Computed values

HSEsol gives alpha-VIr (Cmmm) a lowest zone-center optical phonon frequency (negative if imaginary) of 133.8 cm⁻¹.
DFT-PBEsol gives tetragonal Cu$_2$TlAlS$_4$ (I$\bar{4}$2m) a lowest zone-center optical phonon frequency (negative if imaginary) of 59.57 cm⁻¹, an average κ$_L$ at 300 K of 6.407 W/(m K) and a κ$_l$,avg (300 K, no isotope scattering) of 6.444 W/(m K).
DFT-HSE06 gives cubic Hf$_2$IrCu (Fm$\bar{3}$m) a lowest zone-center optical phonon frequency (negative if imaginary) of 58.32 cm⁻¹.
DFT-r2SCAN predicts that tetragonal BeCdZn$_2$Te$_4$ (P$\bar{4}$m2) has a lowest zone-center optical phonon frequency (negative if imaginary) of 37.09 cm⁻¹, an average κ$_L$ at 300 K of 6.696 W/(m K), a lattice thermal conductivity perpendicular to the c axis at 300 K of 7.633 W/(m K) and a κ$_l$,avg (300 K, no isotope scattering) of 6.922 W/(m K).
rVV10 predicts that Cu2RuBr6 (R-3) has a lowest zone-center optical phonon frequency (negative if imaginary) of 53.04 cm⁻¹.
vdW-DF3-opt2 predicts that HfRuNiAl (F-43m) has a lowest zone-center optical phonon frequency (negative if imaginary) of 179.6 cm⁻¹.
r2SCAN+D3(BJ)-ATM gives cubic AlP (under +4.5% shear between [110] and [001]) a lowest zone-center optical phonon frequency (negative if imaginary) of 437.8 cm⁻¹, an orientationally averaged electronic relative permittivity ε$_r$,∞ of 7.344 and a polarization-averaged long-wavelength refractive index of 2.710. In the lab, unstrained AlP (sphalerite, F-43m) shows an electronic permittivity of 7.5 (derived from refractive index measurements). In the lab, unstrained AlP (zincblende, F-43m) shows a refractive index of 3 (300 K).
DFT-r2SCAN predicts that orthorhombic BaYCuS$_3$ (Cmcm) (under +3.38% shear between [001] and [010]) has a lowest zone-center optical phonon frequency (negative if imaginary) of 64.32 cm⁻¹, an orientationally averaged electronic relative permittivity ε$_r$,∞ of 6.025 and a polarization-averaged long-wavelength refractive index of 2.455.